First-principles data

C15H16N4O [P-1]; r²SCAN+rVV10; electron mass (at 9° from b): 4.2 m_e; electron mass (at 13° from the normal to the bc plane): 16 m_e
tetragonal Cu<sub>3</sub>LuBa<sub>2</sub>O<sub>6</sub> [No. 123]; DFT-r2SCAN; electron mass (in the ab plane): 0.68 m_e; electron mass (along c): 29 m_e
trigonal PtSrPoO<sub>6</sub> [No. 149]; DFT-r2SCAN; electron mass (in the ab plane): 1.5 m_e; electron mass (along c): 0.86 m_e
monoclinic C<sub>11</sub>H<sub>12</sub>Cl<sub>4</sub>CuN<sub>2</sub> [No. 15]; r²SCAN+rVV10; electron mass (at 4° from a): 33 m_e
monoclinic C<sub>6</sub>H<sub>14</sub>Mn<sub>2</sub>N<sub>2</sub>O<sub>10</sub>P<sub>2</sub> [No. 14]; r²SCAN+rVV10; electron mass (along a): 3.9 m_e
monoclinic PuCr<sub>2</sub>Li<sub>3</sub>S<sub>6</sub> [No. 12]; DFT-r2SCAN; electron mass (at 7° from [101]): 1.5 m_e; electron mass (along b): 1.9 m_e; electron mass (at 6° from [10−1]): 2.6 m_e
triclinic C<sub>4</sub>H<sub>12</sub>F<sub>2</sub>Ga<sub>2</sub>N<sub>2</sub>O<sub>8</sub>P<sub>2</sub> [No. 2]; r²SCAN+rVV10; electron mass (at 14° from [1−10]): 0.57 m_e; electron mass (at 27° from the normal to the bc plane): 0.65 m_e; electron mass (at 11° from c): 1.1 m_e
Na5AlS4 [P21/m]; DFT-r2SCAN; electron mass (along b): 0.31 m_e; electron mass (at 10° from c): 0.32 m_e; electron mass (at 10° from the normal to the bc plane): 0.36 m_e
Ba2GdUO6 [C2/m]; r²SCAN+U; electron mass (along b): 1.8 m_e; electron mass (at 16° from a): 2.0 m_e; electron mass (at 16° from the normal to the ab plane): 2.3 m_e
K4CdZnGe2 [C2/m]; DFT-r2SCAN; electron mass (at 6° from the normal to the ab plane): 0.37 m_e; electron mass (along b): 0.70 m_e; electron mass (at 6° from a): 1.5 m_e
monoclinic InAgBaTe<sub>3</sub> [No. 11]; r²SCAN+rVV10; electron mass (along b): 0.13 m_e; electron mass (along [101]): 0.20 m_e; electron mass (at 9° from [10−1]): 0.44 m_e
Cs1 Np1 O6 W1 [Imma, no. 74]; DFT-r2SCAN; electron mass (along a): 1.0 m_e; electron mass (along c): 1.2 m_e; electron mass (along b): 2.2 m_e